First-principles data

Q: What does r²SCAN give for Mn diffusion along the Σ5 (310)[001] symmetric tilt grain boundary in fcc Ir (remark: this method missed its lab check)?
A: The segregation energy from the Ir lattice interior, most stable bulk site as reference (negative = stable segregation) is -0.23 eV.

Task: estimate the GGA-PBEsol result for Th diffusion along the coherent interface of Ir(111) with Ru(0001) (matched at 1:1 surface cells, rotated by 0°, Ru strained by 0.5% and 0.5%) (remark: the same calculation in r2SCAN missed its lab check; an idealized interface).
Answer: segregation energy from the Ir lattice interior, most stable bulk site as reference (negative = stable segregation) -0.03 eV